Simulation summary

Formula  Symmetry  Method  Result
hexagonal TaMnP  P-62m, No. 189  DFT-r2SCAN  Ta 5d partial density of states at the Fermi level per eV per Ta atom 0.51; Mn 3d partial density of states at the Fermi level per eV per Mn atom 0.58; P 3p partial density of states at the Fermi level per eV per P atom 0.068
orthorhombic SnBi  Imm2, No. 44  r2SCAN+rVV10  Im ε_inter at ħω = 0.5 eV 115; Im ε_inter at ħω = 0.75 eV 71; Im ε_inter at ħω = 1 eV 62; Im ε_inter at ħω = 1.25 eV 38; Im ε_inter at ħω = 1.5 eV 28; Im ε_inter at ħω = 2 eV 13